{"formula": "Co₂Cu", "sg": "P-3m1, #164", "case": "+2% (0001) biaxial strain", "xc": "GGA-PBEsol", "strain normal to the (0001) plane [%]": -1.109}
{"formula": "Cd2SSe", "sg": "R3m", "case": "+0.5% biaxial strain in the (0001) plane", "xc": "GGA-PBEsol", "strain normal to the (0001) plane [%]": -0.449}